clean W(110), reaction Mo(NtBu)2(NMe2)2 → Mo(NtBu)2(NMe2)* + NMe2* (Mo(NtBu)2(NMe2)2 = bis(tert-butylimido)bis(dimethylamido)molybdenum) at a full inhibitor layer of pyridine (bound by pyridine → C5H4N* + ½ H2; 4.7 per nm²), less one molecule per cell,, slab cell with a surface area of 1.48 nm² / rev-vdW-DF2//r2SCAN+rVV10 (remark: not checked against measurements; from a constrained structure, not a true saddle) / transition-state energy relative to the separated reactants 2.21 eV / energy barrier with respect to the adsorbed state 3.23 eV / change in transition-state energy due to the inhibitor (inhibited − uninhibited, most favorable site on each) 6.96 eV
a-SiO₂ (4.1 OH/nm²), reaction Ru(chd)(CO)3 → Ru(chd)(CO)2* + CO (Ru(chd)(CO)3 = tricarbonyl(1,3-cyclohexadiene)ruthenium) at a full inhibitor layer of butylphosphonic acid (bound by BuPO3H2 + OH* → PC4H10O3* + H2O; 3.4 per nm²), slab cell with a surface area of 1.45 nm² / HSE06-D3(BJ)//r2SCAN+rVV10 (remark: not checked against measurements; from a constrained structure, not a true saddle; one patch of a glass that a learned potential made; the slab has a lower form) / transition-state energy relative to the separated reactants 3.72 eV / energy barrier with respect to the adsorbed state 4.48 eV / change in transition-state energy due to the inhibitor (inhibited − uninhibited, most favorable site on each) 2.93 eV
bare Ru(0001), reaction Ru(tmm)(CO)3 → Ru(tmm)(CO)2* + CO* (Ru(tmm)(CO)3 = tricarbonyl(trimethylenemethane)ruthenium) at a full inhibitor layer of iodoethane (bound by EtI → C2H4* + I* + ½ H2; 2.5 per nm²), 1.57 nm² cell / r2SCAN+rVV10 (remark: not checked against measurements; from a constrained structure, not a true saddle; the inhibitors move aside, over an unknown barrier; the top may be a constrained point on the way into the layer) / transition-state energy relative to the separated reactants 0.56 eV / change in transition-state energy due to the inhibitor (inhibited − uninhibited, most favorable site on each) 4.50 eV
amorphous Al2O3 with 7.2 OH per nm², reaction Mo(CO)6 → Mo(CO)5* + CO at a full inhibitor layer of HCOOH (bound by HCOOH + OH* → CHO2* + H2O; 4.5 per nm²), less one molecule per cell,, 1.11 nm² cell / r2SCAN+rVV10 (remark: not checked against measurements; one patch of a glass that a learned potential made; the slab has a lower form) / transition-state energy relative to the separated reactants 0.82 eV / energy barrier with respect to the adsorbed state 1.50 eV / ΔE_rxn (separated reactants → adsorbed products) 0.69 eV / reaction energy including product desorption, relative to the separated reactants 0.86 eV
amorphous Si3N4 with 4.3 NH2 and 4.3 NH per nm², reaction N-H* + Ru(PhEt)(Et-chd) → N-Ru(Et-chd)(PhEt·H)* (Ru(PhEt)(Et-chd) = (1-ethyl-1,4-cyclohexadiene)(ethylbenzene)ruthenium) at a full inhibitor layer of acetic acid (bound by AcOH + NH2* → C2H3O2* + NH3; 4.3 per nm²), 1.16 nm² cell / ωB97M-V//r2SCAN+rVV10 (remark: not checked against measurements; its edge-sharing tetrahedra may be unusually reactive; one patch of a glass that a learned potential made; the slab has a lower form) / transition-state energy relative to the separated reactants 2.50 eV / change in transition-state energy due to the inhibitor (inhibited − uninhibited, most favorable site on each) 1.21 eV / ΔE_rxn (separated reactants → adsorbed products) 2.06 eV